DFT results

Compound, Case, Functional, Remark, "Infrared intensity (per cell, summed over both in-plane directions) [km/mol]"
alpha-cristobalite SiO2 (101) surface carrying 4.9 × 10¹⁴ single silanols/cm², "band of the bend of OH bonded to Si (mixed with the Si-O stretch of OH bonded to Si; motion of the slab's own bonds; one mode per cell) at the reacting site after the step Hf-O-H* + SiMe3(NMe2) → Hf-O-SiMe3* + HNMe2 (earlier: HfCl4 binds at O-H and loses Cl as HCl, then H2O replaces the grafted group's Cl with OH, releasing HCl (three times)), computational cell 1.6 nm² in area", GGA-PBEsol, "not checked against measurements; another conformer than in r2SCAN+rVV10; a dipole slope is far from the other methods'; the product may have lower forms; rough, from few k-points", 60